First-principles data

## trigonal HfGeSi2O8 in P3, no. 143, (0001) biaxial strain, ε = +0.8%
DFT-r2SCAN results
unit-cell parameter a: 5.322 Å
unit-cell edge length c: 9.227 Å
density ρ: 3.194 g/cm3
average distance from each atom to its closest neighbor: 1.650 Å
shortest bond length from Hf to its first coordination sphere: 1.924 Å
distance from Hf to its farthest first-shell neighbor: 1.935 Å

## hexagonal YTa7O19 (yttrium heptatantalate) in P-6c2, no. 188, (0001) biaxial strain, ε = +1.5%
DFT-r2SCAN results
unit-cell parameter a: 6.304 Å
unit-cell edge length c: 19.74 Å
density ρ: 8.112 g/cm3
average distance from each atom to its closest neighbor: 1.988 Å
shortest bond length from Y to its first coordination sphere: 2.410 Å
distance from Y to its farthest first-shell neighbor: 2.609 Å

## tetragonal Au5Zn3 in P4/mmm, no. 123
DFT-r2SCAN results
unit-cell parameter a: 3.238 Å
unit-cell edge length c: 12.30 Å
density ρ: 15.21 g/cm3
average distance from each atom to its closest neighbor: 2.695 Å
shortest bond length from Au to its first coordination sphere: 2.676 Å
distance from Au to its farthest first-shell neighbor: 3.241 Å

## rhombohedral Y8Te3 in R-3m, no. 166, at p = 2 GPa
DFT-r2SCAN results
unit-cell parameter a: 3.908 Å
unit-cell edge length c: 77.70 Å
density ρ: 5.304 g/cm3
average distance from each atom to its closest neighbor: 3.215 Å
shortest bond length from Y to its first coordination sphere: 3.008 Å
distance from Y to its farthest first-shell neighbor: 3.908 Å